{"compound": "Sb4SiS8", "space_group": "F-43m", "method": "PBEsol+D3", "formation enthalpy [eV/atom]": -0.42}
{"compound": "monoclinic Fr₂AlSb₂", "space_group": "C2/c", "system": "point defect Pb_{Al}, site fraction 1/6", "method": "r2SCAN", "ΔE_sub [eV]": 0.28}
{"compound": "hexagonal Sc₆IrSb₂(10-10) slab", "space_group": "P-62m", "system": "6.6 Å thick", "method": "HSE12", "density of states N(E) averaged over approximately EF ± 0.2 eV [states/eV per atom]": 0.623}
{"compound": "half-Heusler ZrPdGe", "space_group": "F-43m", "system": "(110) surface, 6.5 Å film", "method": "mTASK", "E_vac − EF [eV]": 3.35}